Calculations on H2 adsorbed on amorphous MoO3 with 4.1 OH per nm² (a model of molybdenum's native oxide), carrying the product of Mo(cht)(CO)3 → Mo(cht)(CO)2* + CO (1.46 nm² cell) with rev-vdW-DF2//r2SCAN+rVV10 (remark: not checked against measurements; one patch of a glass that a learned potential made; the precursor's own reaction is doubtful; the reference surface relaxed to a lower form) yield an adsorption energy for molecular (undissociated) adsorption, negative if favorable of -0.28 eV.

Calculations on the reaction O-[C5H10F3Si]* + MoO2Cl2 → O-MoOCl2(O[C5H10F3Si])* at a full inhibitor layer of (dimethylamino)dimethyl(3,3,3-trifluoropropyl)silane (bound by SiMe2(C2H4CF3)(NMe2) + H* → SiC5H10F3* + C2H7N; 2.1 per nm²) on amorphous SiO2 with 4.1 OH per nm² (1.45 nm² cell, gas at 10 Pa) with transition-state theory on optB88-vdW//r2SCAN+rVV10 (remark: not checked against measurements; an unconfirmed saddle; one patch of a glass that a learned potential made; the product can fall back, so it assumes a further step that takes 1 s; the slab has a lower form; with estimated vibrations) yield a base-10 logarithm of the per-site net rate in s⁻¹ at 250 °C, assuming no competing reactions of -13.6, a base-10 logarithm of the per-site net rate in s⁻¹ at 400 °C, assuming no competing reactions of -11.7 and a base-10 logarithm of the per-site net rate in s⁻¹ at 550 °C, assuming no competing reactions of -12.1.

With r2SCAN+rVV10, we obtain for the reaction Mo(CO)6 → Mo(CO)5* + CO* at a full inhibitor layer of 1,3-dimethylimidazol-2-ylidene (bound by IMe → C5H7N2* + ½ H2; 3.4 per nm²) on bare TiN(100) (1.78 nm² cell) (remark: not checked against measurements; a product has no bond to the surface, and might desorb; its electronic state is in doubt) a ΔE, separated reactants → adsorbed products of -0.80 eV.

Calculations on the reaction Si-H* + Ru(dmbd)(CO)3 → Si-Ru(CO)3(dmbd·H)* (Ru(dmbd)(CO)3 = tricarbonyl(2,3-dimethylbutadiene)ruthenium) on (110)-oriented silicon terminated with one hydrogen per topmost surface atom (1.25 nm² cell, gas at 10 Pa) with transition-state theory on rev-vdW-DF2//r2SCAN+rVV10 (remark: this method missed its lab check on sticking probabilities; the product can fall back, so it assumes a further step that takes 1 s; with estimated vibrations) yield a base-10 logarithm of the per-site net rate in s⁻¹ at 150 °C, assuming no competing reactions of -19.2, a base-10 logarithm of the per-site net rate in s⁻¹ at 250 °C, assuming no competing reactions of -18.1, a base-10 logarithm of the per-site net rate in s⁻¹ at 350 °C, assuming no competing reactions of -17.4 and a base-10 logarithm of the per-site net rate in s⁻¹ at 450 °C, assuming no competing reactions of -16.8.

Calculations on the reaction Mo(cht)(CO)3 → Mo(cht)(CO)2* + CO (Mo(cht)(CO)3 = tricarbonyl(cycloheptatriene)molybdenum) on amorphous WO3 with 4.1 OH per nm² (a model of tungsten's native oxide) (1.46 nm² cell, gas at 10 Pa) with transition-state theory on r2SCAN+rVV10 (remark: this method missed its lab check on sticking probabilities; a structure isn't fully relaxed; one patch of a glass that a learned potential made; the path was followed in a higher electronic state) yield an activation energy for reaction out of the adsorbed state from the Arrhenius equation at 250 °C of 1.71 eV, a log10(A / s⁻¹) for the reaction from the adsorbed state at 250 °C of 13.7, a log10 of the first-order rate constant for reaction of the adsorbed species, in s⁻¹, at 250 °C of -2.9, a log10 of the backward rate constant (s⁻¹) at 250 °C of 9.3 and a log10 of the reaction probability per impingement at T = 250 °C of -13.0.

Calculations on bis(ethylcyclopentadienyl)ruthenium adsorbed on a full inhibitor layer of benzoic acid (bound by PhCOOH → C7H5O2* + ½ H2; 1.9 per nm²), less one molecule per cell, on bare Ru(0001) (1.57 nm² cell) with rev-vdW-DF2//r2SCAN+rVV10 (remark: not checked against measurements; the inhibitors move aside, over an unknown barrier) yield an adsorption energy for molecular (undissociated) adsorption, negative if favorable of -2.13 eV.

With optB88-vdW//r2SCAN+rVV10, we obtain for NH3 adsorbed on a full inhibitor layer of aniline (bound by aniline → C6H6N* + ½ H2; 2.7 per nm²) on clean W(110) (1.48 nm² cell) (remark: r2SCAN+rVV10 missed its lab check on layers' densities and losses; includes a rearrangement of the surface) an adsorption energy for molecular (undissociated) adsorption, negative if favorable of -0.29 eV.

Calculations on the reaction [C6H5N]H* + Si(NCO)4 → [C6H5N]Si(NCO)3* + HNCO at a full inhibitor layer of aniline (bound by aniline → C6H6N* + ½ H2; 2.6 per nm²) on clean Mo(110) (1.54 nm² cell) with rev-vdW-DF2//r2SCAN+rVV10 (remark: not checked against measurements) yield a ΔE, separated reactants → adsorbed products of 0.53 eV and an overall reaction energy, separated reactants to separated products of 0.21 eV.

With optB88-vdW//r2SCAN+rVV10, we obtain for H2O adsorbed on a full inhibitor layer of ethanol (bound by EtOH + OH* → C2H5O* + H2O; 5.7 per nm²) on wurtzite CoO(0001) with 5.7 bridging OH per nm² (a model of native cobalt oxide) (1.40 nm² cell) (remark: r2SCAN+rVV10 missed its lab check on layers' densities and losses; includes a rearrangement of the surface; the reference surface relaxed to a lower form; this method nearly closes the oxide's gap) an adsorption energy for molecular (undissociated) adsorption, negative if favorable of -0.80 eV.

Calculations on SiC (4H polytype, (0001) surface, one H bound to each top Si) (1.56 nm² cell) with HSE06-D3(BJ)//r2SCAN+rVV10 (remark: on the hexagonally stacked one of this polytype's two terraces) yield a HOMO level of the slab relative to vacuum of -6.50 eV and a conduction-band edge of the slab with respect to the vacuum level of -2.59 eV.

With optB88-vdW//r2SCAN+rVV10, we obtain for the reaction C5H9O2* + H2O → tBuCOOH + OH* at a full inhibitor layer of pivalic acid (bound by tBuCOOH + OH* → C5H9O2* + H2O; 3.3 per nm²) on OH-terminated amorphous HfO2 (6.7 OH nm⁻²) (1.19 nm² cell) (remark: r2SCAN+rVV10 missed its lab check on layers' densities and losses; a higher saddle may lie on the way; one patch of a glass that a learned potential made) a ΔE_TS (vs. separated reactants) of 0.22 eV.

Calculations on tricarbonyl(trimethylenemethane)ruthenium adsorbed on Al2O3 (amorphous, bare surface) (1.11 nm² cell) with r2SCAN+rVV10 (remark: one patch of a glass that a learned potential made; the adsorbed molecule has a nearly broken bond) yield a d(C_ads–Al_surf), shortest of 2.02 angstrom, a d(Ru_ads–O_surf), shortest of 2.17 angstrom, a percentage elongation of the most stretched Ru-C bond of the adsorbate of 53 % and a sum of the Bader net atomic charges over the adsorbed molecule of -0.11 e.

Calculations on the reaction [C4H9S]* + MoO2Cl2 → Cl* + [C4H9S]MoO2Cl at a full inhibitor layer of butanethiol (bound by BuSH + OH* → C4H9S* + H2O; 5.8 per nm²) on hydroxylated h-La2O3(0001) with 10.0 OH nm⁻² (1.20 nm² cell, gas at 10 Pa) with transition-state theory on optB88-vdW//r2SCAN+rVV10 (remark: not checked against measurements; from a constrained structure, not a true saddle; in the adsorbed product the ligand only bridges to the surface; other bonds change too; the constraint may raise the top; the slab has a lower form; the surface has many forms, and lower ones may exist; with estimated vibrations) yield a log10 of the backward rate constant (s⁻¹) at 400 °C of 9.9.

With transition-state theory on r2SCAN+rVV10, we obtain for the reaction Hf(NMe2)4 → Hf(NMe2)3* + NMe2* (Hf(NMe2)4 = tetrakis(dimethylamido)hafnium) at a full inhibitor layer of butanethiol (bound by BuSH → C4H9S* + H*; 3.6 per nm²), less one molecule per cell, on CoSi2(111) (bare, Si-Co-Si termination) (1.10 nm² cell, gas at 10 Pa) (remark: not checked against measurements; an unconfirmed saddle; with estimated vibrations) a log10(A / s⁻¹) for the reaction from the adsorbed state at 250 °C of 7.4 and a log10 of the first-order rate constant for reaction of the adsorbed species, in s⁻¹, at 250 °C of -5.9.

With transition-state theory on r2SCAN+rVV10, we obtain for (benzene)(1,3-cyclohexadiene)ruthenium adsorbed on clean Cu(111) (0.88 nm² cell, gas at 10 Pa) a log10(equilibrium coverage) of the molecularly adsorbed species at 250 °C, as a fraction of sites and with reactions neglected of -4.7.

With transition-state theory on r2SCAN+rVV10, we obtain for the reaction C2H2N3* + H2O → triazole + OH* at a full inhibitor layer of 1,2,4-triazole (bound by triazole + NH2* → C2H2N3* + NH3; 3.4 per nm²) on a-Si3N4 slab terminated by NH2 (4.3 nm⁻²) and NH (4.3 nm⁻²) (1.16 nm² cell, gas at 10 Pa) (remark: this method missed its lab check on layers' densities and losses; a higher saddle may lie on the way; a lower path may exist; its edge-sharing tetrahedra may be unusually reactive; one patch of a glass that a learned potential made; the loss may only thin the layer; the slab has a lower form) a base-10 logarithm of the per-site net rate in s⁻¹ at 150 °C, assuming no competing reactions of -18.1, a base-10 logarithm of the per-site net rate in s⁻¹ at 250 °C, assuming no competing reactions of -14.6, a base-10 logarithm of the per-site net rate in s⁻¹ at 350 °C, assuming no competing reactions of -12.3 and a base-10 logarithm of the per-site net rate in s⁻¹ at 450 °C, assuming no competing reactions of -10.6.